Ga3 Mg1 Pt1(100) surface (I4mm, No. 107) (film 5.7 angstroms in thickness) was studied in HSE06 (remark: doubtful), where its N(E) within ~0.2 eV of EF equals 0.393 states/eV per atom.
Within r2SCAN, a (110)-oriented slab of Ag1 Au1 Mg1 Y1 (around 7 angstroms thick, outermost silver swapped out for indium) is found to have a N(E) within ~0.2 eV of EF of 0.604 states/eV per atom.
Mo1 Nb1 Si1(001) surface (Pnma, No. 62) (film 16.1 angstroms in thickness) was studied in r2SCAN, where its N(E) within ~0.2 eV of EF equals 0.743 states/eV per atom.
Al1 Co2 Zr2(100) surface (Immm, No. 71) (film 8.0 angstroms in thickness) was studied in LDA, where its N(E) within ~0.2 eV of EF equals 1.027 states/eV per atom.
Ga5 Mg1(110) surface (C2/m, No. 12) (film 11.0 angstroms in thickness) was studied in r2SCAN (remark: doubtful), where its N(E) within ~0.2 eV of EF equals 0.340 states/eV per atom.
Ag1 Cu1 In1 Sc1(110) surface (F-43m, No. 216) (film 9.2 angstroms in thickness) was studied in r2SCAN, where its N(E) within ~0.2 eV of EF equals 0.529 states/eV per atom.
As5 Bi1 Y6(010) surface (C2/m, No. 12) (film 12.4 angstroms in thickness) was studied in optB88-vdW, where its N(E) within ~0.2 eV of EF equals 0.155 states/eV per atom.
A (010)-oriented slab of Co3 O6 Rb1 (roughly 13 angstroms thick, using the ordered phase's crystallographic axes) was studied in HSE06, where its N(E) within ~0.2 eV of EF equals 0.080 states/eV per atom, its spin polarization ratio near the Fermi energy equals -100 % and its maximum local spin moment equals 2.139 Bohr magnetons.
Within HISS, C1 In2 Y6(111) surface (Fm-3m, No. 225) (film 16.8 angstroms in thickness) is found to have a N(E) within ~0.2 eV of EF of 0.586 states/eV per atom.
Within r2SCAN-L, the (10-10) surface of Nb2CoAl3 (P63/mmc) (13.3 Å film) is found to have a N(E) within ~0.2 eV of EF of 0.639 states/eV per atom.
Au1 Cu5 Sn6(11-20) surface (P-31m, No. 162) (film 7.2 angstroms in thickness) was studied in BLYP, where its N(E) within ~0.2 eV of EF equals 0.516 states/eV per atom.
A (010)-oriented slab of Cr1 Ir1 Ni1 (~8 Å thick, indexed on the ordered crystal's axes, outermost Cr replaced by V) was studied in PBEsol, where its N(E) within ~0.2 eV of EF equals 1.034 states/eV per atom.
Ir1 Mn3(111) surface (Pm-3m, No. 221) (film 8.2 angstroms in thickness) was studied in v2-sregTM (remark: doubtful), where its N(E) within ~0.2 eV of EF equals 1.064 states/eV per atom and its spin polarization ratio near the Fermi energy equals -4.84 %.
Mn4 P2 U1(100) surface (P42/mnm, No. 136) (film 3.5 angstroms in thickness) was studied in PBEsol (remark: doubtful), where its N(E) within ~0.2 eV of EF equals 1.377 states/eV per atom, its spin polarization ratio near the Fermi energy equals -40.88 % and its maximum local spin moment equals 2.787 Bohr magnetons.
Se1 Si1 Y2(11-20) surface (R-3m, No. 166) (film 12.1 angstroms in thickness) was studied in r2SCAN+rVV10, where its N(E) within ~0.2 eV of EF equals 0.300 states/eV per atom.
Within r2SCAN+SOC, Al3 Pd1 Ta2(10-10) surface (P63/mmc, No. 194) (film 8.9 angstroms in thickness) is found to have a N(E) within ~0.2 eV of EF of 0.647 states/eV per atom.